Computed values

Rb2S2 (rubidium disulfide) (No. 189) by r2SCAN+rVV10 -> frequency of the highest phonon mode 486 1/cm, DOS-weighted average phonon frequency ωav 131 1/cm, equivalent Debye temperature for the first phonon frequency moment 252 K, largest frequency gap in the phonon band structure 268 1/cm, zero-point vibrational energy (ZPVE) 24.4 meV per atom, specific heat cv at 298 K 0.404 kJ/(kg K)
TaIrSi (F-43m) by r2SCAN -> frequency of the highest phonon mode 340 1/cm, highest LO phonon frequency at Γ 310 1/cm, DOS-weighted average phonon frequency ωav 210 1/cm, equivalent Debye temperature for the first phonon frequency moment 402 K, largest frequency gap in the phonon band structure 59 1/cm, zero-point vibrational energy (ZPVE) 39.0 meV per atom
K3SbSeS3 (No. 161) by r2SCAN+rVV10 -> frequency of the highest phonon mode 382 1/cm, highest LO phonon frequency at Γ 382 1/cm, DOS-weighted average phonon frequency ωav 154 1/cm, equivalent Debye temperature for the first phonon frequency moment 295 K, largest frequency gap in the phonon band structure 98 1/cm, zero-point vibrational energy (ZPVE) 28.6 meV per atom
NaSr3PdO6 (R-3c) by r2SCAN (remark: may be too low, without LO-TO splitting) -> frequency of the highest phonon mode 574 1/cm
ScInSe2 (R3m) by r2SCAN+rVV10 (remark: has imaginary modes; may be too low, without LO-TO splitting) -> frequency of the highest phonon mode 301 1/cm
Cs2ReCl6 (cesium hexachlororhenate) (No. 225) by r2SCAN+rVV10 -> frequency of the highest phonon mode 341 1/cm, DOS-weighted average phonon frequency ωav 149 1/cm, equivalent Debye temperature for the first phonon frequency moment 286 K, largest frequency gap in the phonon band structure 107 1/cm, zero-point vibrational energy (ZPVE) 27.7 meV per atom, specific heat cv at 298 K 0.319 kJ/(kg K)
MgCrN2 (No. 194) by r2SCAN -> frequency of the highest phonon mode 807 1/cm, DOS-weighted average phonon frequency ωav 473 1/cm, equivalent Debye temperature for the first phonon frequency moment 908 K, largest frequency gap in the phonon band structure 14 1/cm, zero-point vibrational energy (ZPVE) 88.0 meV per atom, specific heat cv at 298 K 0.628 kJ/(kg K)
ordered HgSn0.5Si0.5P2 (No. 82) by r2SCAN -> frequency of the highest phonon mode 466 1/cm, highest LO phonon frequency at Γ 463 1/cm, DOS-weighted average phonon frequency ωav 220 1/cm, equivalent Debye temperature for the first phonon frequency moment 422 K, largest frequency gap in the phonon band structure 69 1/cm, zero-point vibrational energy (ZPVE) 40.9 meV per atom
ordered Cd0.25Zn0.75Se (No. 215) by r2SCAN -> frequency of the highest phonon mode 237 1/cm, highest LO phonon frequency at Γ 237 1/cm, DOS-weighted average phonon frequency ωav 145 1/cm, equivalent Debye temperature for the first phonon frequency moment 277 K, largest frequency gap in the phonon band structure 0 1/cm, zero-point vibrational energy (ZPVE) 26.9 meV per atom
CsHoS2 (No. 166) by r2SCAN+rVV10 -> frequency of the highest phonon mode 295 1/cm, highest LO phonon frequency at Γ 295 1/cm, DOS-weighted average phonon frequency ωav 154 1/cm, equivalent Debye temperature for the first phonon frequency moment 296 K, largest frequency gap in the phonon band structure 34 1/cm, zero-point vibrational energy (ZPVE) 28.7 meV per atom
YMgInS4 (No. 74) by r2SCAN -> frequency of the highest phonon mode 380 1/cm, highest LO phonon frequency at Γ 380 1/cm, DOS-weighted average phonon frequency ωav 201 1/cm, equivalent Debye temperature for the first phonon frequency moment 386 K, largest frequency gap in the phonon band structure 0 1/cm, zero-point vibrational energy (ZPVE) 37.4 meV per atom
Rb2S3 (rubidium trisulfide) (No. 36) by r2SCAN+rVV10 -> frequency of the highest phonon mode 466 1/cm, highest LO phonon frequency at Γ 466 1/cm, DOS-weighted average phonon frequency ωav 155 1/cm, equivalent Debye temperature for the first phonon frequency moment 298 K, largest frequency gap in the phonon band structure 198 1/cm, zero-point vibrational energy (ZPVE) 28.9 meV per atom